Within HSE06, Nd₂Ru₂O₇ in Fd3̄m (remark: 4f levels left out) is found to have a theoretical Eg of 1.6 eV. Experiment gives Ca2Sn (Pnma) a band gap of 0.9 eV (PbCl2 type). orthorhombic Ca₂Sn was studied in GW (G0W0@r²SCAN), where its theoretical Eg equals 0.6 eV.